r²SCAN+rVV10 run on adsorbed 5-atom Rh cluster on the clean hexagonal La2O3 (0001) facet, most stable structure that is 3D or stands on the surface finished: closest Rh···Rh contact within the cluster = 2.41 Å, shortest distance to a surface O atom = 2.06 Å, net atomic charge summed over the cluster, Bader method = -0.05 e, net spin magnetisation of the cluster by Hirshfeld partitioning = 2.8 μ_B, E_adh (vs. isolated cluster at its as-adsorbed geometry, positive if bound) = 5.98 eV